revTPSS predicts that Pd2Sb2TeSe [P21] (remark: doubtful: it includes the strain energy of another functional's geometry) has an energy of mixing from PdSbSe and PdSbTe in the P213 structure of 12.61 meV/atom.